r²SCAN run on Mn2RuSn (I-4m2) finished: electron occupation of the 5p subshell per tin atom = 3.2, centre of gravity of the occupied Sn 5p states with respect to the Fermi energy = -4.07 eV